Computed values

[hybrid DFT (HSE06)] Y2AgGa9 [P4/mmm, no. 123], V_{Ga}× (site 2 of 4), 24-atom supercell, referenced to the pure elements (remark: doubtful: it includes the strain energy of another functional's geometry): E_f = 1.2 eV
[PET-OMat-S (machine-learned potential)] Nb12Al3Sn [Pmmm, no. 47], V_{Al}× (site 1 of 2), 32-atom supercell, referenced to the pure elements: E_f = 3.6 eV
[DFT (PBEsol)] WRuNi2 [P4/mmm], neutral H interstitial, 32-atom cell, from the pure elements: E_f = 0.1 eV
[r²SCAN+D4] Han purple (BaCuSi2O6) [I4/mmm, no. 139], V_{Si}×, 40-atom supercell, referenced to the pure elements: E_f = 12.8 eV
[r²SCAN+D3(BJ)] ordered Hg0.6Zn0.4Se0.2Te0.8 [Imm2, no. 44], V_{Zn}× (next to 4 Te), 30-atom supercell, referenced to the pure elements: E_f = 2.3 eV
[SOGGA] La2PdCu3Ge4 [P-4m2, no. 115], V_{Ge}× (site 2 of 3), 30-atom supercell, referenced to the pure elements (remark: doubtful: it includes the strain energy of another functional's geometry): E_f = 1.8 eV
[DFT (r2SCAN)] Mg3Y3IrZn2 [P31m, no. 157], Zn_{Y}×, 27-atom supercell, referenced to the pure elements: E_f = 1.4 eV
[r²SCAN+rVV10] PtGeS2Se [C2/m, no. 12], V_{S}× (2-fold site), 30-atom supercell, referenced to the pure elements: E_f = 2.3 eV
[DFT (PBEsol)] HgBiAs [P3m1, no. 156], Bi_{As}×, 27-atom supercell, referenced to the pure elements: E_f = 0.2 eV
[PET-OMAD-S (machine-learned potential)] La2ScPt4Al3 [P-4m2, no. 115], V_{Pt}× (site 3 of 3), 30-atom supercell, referenced to the pure elements: E_f = 2.9 eV
[PET-OMat-S (machine-learned potential)] TaMoRh3Co3 [P-6m2, no. 187], V_{Co}×, 24-atom supercell, referenced to the pure elements: E_f = 1.9 eV
[r²SCAN+SOC] ordered Cd0.625Zn0.375Se [Cm, no. 8], Zn_{i}×, 32-atom supercell, referenced to the pure elements (remark: doubtful: it includes the strain energy of another functional's geometry): E_f = 2.0 eV
[r²SCAN+D3(BJ)] Y3ScO6 [Cmc21, no. 36], Y_{Sc}×, 40-atom supercell, referenced to the pure elements (remark: doubtful: it includes the strain energy of another functional's geometry): E_f = 0.4 eV
[rev-vdW-DF2] Zr3GeSi [C2/m, no. 12], V_{Zr}× (next to 4 Ge and 2 Si), 30-atom supercell, referenced to the pure elements (remark: doubtful: it includes the strain energy of another functional's geometry): E_f = 3.8 eV
[DFT (r2SCAN)] Mg3Y3PdCuGa [P3, no. 143], Y_{i}×, 27-atom supercell, referenced to the pure elements: E_f = 3.4 eV
[PBEsol+D3] GaBPSb [P3m1, no. 156], Sb_{B}×, 36-atom supercell, referenced to the pure elements (remark: doubtful: it includes the strain energy of another functional's geometry): E_f = 2.6 eV